H2O/Ru(0001) precovered with dmbd at a density of 1.3 nm⁻², 1.59 nm² cell, dmbd: 2,3-dimethylbutadiene; optB88-vdW//rev-vdW-DF2 (remark: the same calculation in rev-vdW-DF2 missed its lab check on clean surfaces; the clean surface's cell may differ in width); change in adsorption energy from the clean surface (positive if weaker): 0.03 eV
Mo(N(CH3)2)4 adsorbed on Mo(110) precovered with 14.3 Al per nm², slab area 1.75 × 10⁻¹⁴ cm² per cell; RPBE//rev-vdW-DF2 (remark: the same calculation in rev-vdW-DF2 missed its lab check on clean surfaces; an adsorbed state may be short-lived; it binds differently on the clean surface); change in adsorption energy from the clean surface (positive if weaker): 0.28 eV
AlH3(N(CH3)3) adsorbed on Al-terminated Al3Ti(110) precovered with 3.6 N(CH3)2 per nm², slab area 1.4 × 10⁻¹⁴ cm² per cell; r2SCAN+rVV10//rev-vdW-DF2 (remark: the same calculation in rev-vdW-DF2 missed its lab check on clean surfaces; an adsorbed state may be short-lived; it may split as it lands; it binds differently on the clean surface); change in adsorption energy from the clean surface (positive if weaker): 1.14 eV
Ni(CH2CHCH2)Cp adsorbed on Ni/Si-terminated NiSi(111) precovered with 7.8 Ni per nm², slab area 1.16 × 10⁻¹⁴ cm² per cell; RPBE//rev-vdW-DF2 (remark: the same calculation in rev-vdW-DF2 missed its lab check on clean surfaces; it binds differently on the clean surface); change in adsorption energy from the clean surface (positive if weaker): -0.95 eV
Cu(P(CH3)3)(acac) adsorbed on Al-terminated θ-CuAl2(001) precovered with 1.6 acac per nm², 1.83 nm² cell, acac: acetylacetonate; RPBE//rev-vdW-DF2 (remark: the same calculation in rev-vdW-DF2 missed its lab check on clean surfaces; the surface itself rearranges; an adsorbed state may be short-lived; it may split as it lands; a bond is so stretched that an adsorbate may be little more than its pieces); change in adsorption energy from the clean surface (positive if weaker): 0.78 eV
MoCl4 adsorbed on Si-terminated Mo3Si(110) precovered with 5.9 I per nm², 1.35 nm² cell; rev-vdW-DF2 (remark: this method missed its lab check on clean surfaces; it may split as it lands; it binds differently on the clean surface); change in adsorption energy from the clean surface (positive if weaker): 2.90 eV
TaBr5 on Al-terminated Al3Ta(110) with 3.6 preadsorbed CH3CH(CH2)CH3 per nm², slab area 1.4 × 10⁻¹⁴ cm² per cell; optB88-vdW//rev-vdW-DF2 (remark: the same calculation in rev-vdW-DF2 missed its lab check on clean surfaces; it binds differently on the clean surface); change in adsorption energy from the clean surface (positive if weaker): 1.65 eV
Si2H6 on Si-terminated TaSi2(10-12) with 3.9 preadsorbed N(CH3)2 per nm², slab area 1.53 × 10⁻¹⁴ cm² per cell; r2SCAN+rVV10//rev-vdW-DF2 (remark: the same calculation in rev-vdW-DF2 missed its lab check on clean surfaces; an adsorbed state may be short-lived; an adsorbate has partly split; it may split as it lands; it binds differently on the clean surface); change in adsorption energy from the clean surface (positive if weaker): 1.25 eV
RhCp(CO)2 adsorbed on Rh(111) precovered with 7.6 CO per nm², slab area 1.57 × 10⁻¹⁴ cm² per cell; r2SCAN+rVV10//rev-vdW-DF2 (remark: the same calculation in rev-vdW-DF2 missed its lab check on clean surfaces; it may split as it lands; the slab's lower magnetic state isn't used); change in adsorption energy from the clean surface (positive if weaker): 0.23 eV
SiH2Cl2 adsorbate on Si-terminated NbSi2(10-12) bearing 16.3 F atoms nm⁻², slab area 1.53 × 10⁻¹⁴ cm² per cell; optB88-vdW//rev-vdW-DF2 (remark: the same calculation in rev-vdW-DF2 missed its lab check on clean surfaces; the surface itself rearranges; the layer rearranges into a lower form than its reference; it may split as it lands; an adsorbed state may be short-lived; may include a further rebuilding of the surface; it binds differently on the clean surface); change in adsorption energy from the clean surface (positive if weaker): 0.26 eV
IrCl3 adsorbed on Si-terminated IrSi(011) (axes b < a < c) precovered with 7.6 CH3 per nm², slab area 1.57 × 10⁻¹⁴ cm² per cell; r2SCAN+rVV10//rev-vdW-DF2 (remark: the same calculation in rev-vdW-DF2 missed its lab check on clean surfaces; the layer rearranges into a higher form than its reference, and a lower one may exist; it may split as it lands; a bond is so stretched that an adsorbate may be little more than its pieces; an adsorbed state may be short-lived); change in adsorption energy from the clean surface (positive if weaker): 2.39 eV
atomic I adsorbed on Si-terminated CoSi2(111) precovered with 0.7 iPr-dad per nm², 1.49 nm² cell, iPr-dad: 1,4-diisopropyl-1,4-diazabutadiene; r2SCAN+rVV10//rev-vdW-DF2 (remark: the same calculation in rev-vdW-DF2 missed its lab check on clean surfaces; the clean surface's cell may differ in width); change in adsorption energy from the clean surface (positive if weaker): -0.09 eV